{"compound": "monoclinic AlC4N2H4Br3", "space_group": "C2/c", "method": "r2SCAN+rVV10 and r2SCAN", "effective LO phonon energy ħω_LO [meV]": 32}
{"compound": "Li2Ba2US5", "space_group": "C2/m", "system": "at 600 K", "method": "r²SCAN", "lattice thermal conductivity (kL) [W/m-K]": 1.3, "isotopically pure lattice thermal conductivity [W/m-K]": 1.3, "lattice thermal conductivity of a polycrystal with 100 nm grains [W/m-K]": 1.1, "phonon thermal diffusivity Dph [mm²/s]": 0.82, "volumetric specific heat at constant volume [MJ/(m³ K)]": 1.64, "heat-capacity-weighted mean anharmonic linewidth relative to frequency (%)": 5.3}
{"compound": "cubic BaSrCaSeO6", "space_group": "F-43m", "method": "r²SCAN", "wavenumber of the most intense infrared band [cm^-1]": 450, "maximum IR mode intensity [km/mol]": 2039, "total IR intensity [km/mol]": 7335, "wavenumber of the highest-lying longitudinal polar phonon [cm^-1]": 720}
{"compound": "tetragonal Zr2Cd", "space_group": "I4/mmm", "method": "r²SCAN", "pressure dependence ∂νi/∂P of the highest-frequency vibration [cm-1/GPa]": 2.6, "Grüneisen parameter of the highest-frequency mode": 1.30, "lowest Grüneisen parameter among modes from 50 cm-1 upward": 0.3, "bulk modulus (K) [GPa]": 85}
{"compound": "orthorhombic K2IrCl5·H2O", "space_group": "Pnma", "method": "r²SCAN", "vibrational free energy at 50 K [meV atom⁻¹]": 84, "vibrational free energy at 100 K [meV atom⁻¹]": 80, "vibrational free energy at 200 K [meV atom⁻¹]": 62, "vibrational free energy at 298 K [meV atom⁻¹]": 34, "vibrational free energy at 600 K [meV atom⁻¹]": -86, "vibrational free energy at 1000 K [meV atom⁻¹]": -298}
{"compound": "orthorhombic La4Ga6O15", "space_group": "Ima2", "method": "r²SCAN", "wavenumber of the most intense infrared band [cm^-1]": 460, "maximum IR mode intensity [km/mol]": 1672, "total IR intensity [km/mol]": 17572, "wavenumber of the highest-lying longitudinal polar phonon [cm^-1]": 761}
{"compound": "Nd4Sb3", "space_group": "I-43d", "method": "r2SCAN+rVV10", "vibrational free energy at 50 K [meV atom⁻¹]": 18, "vibrational free energy at 100 K [meV atom⁻¹]": 11, "vibrational free energy at 200 K [meV atom⁻¹]": -18, "vibrational free energy at 298 K [meV atom⁻¹]": -59, "vibrational free energy at 600 K [meV atom⁻¹]": -229, "vibrational free energy at 1000 K [meV atom⁻¹]": -514}
{"compound": "Cd2SiO4", "space_group": "Fddd", "system": "at 300 K", "method": "r²SCAN", "median free path of the heat carriers [nm]": 35, "median group velocity of heat-carrying phonons [km s⁻¹]": 2.6, "median τph (heat carriers) [ps]": 10}